First-principles data

[r²SCAN] HfPtSi2 [Pmma]: E_f = -0.62 eV/atom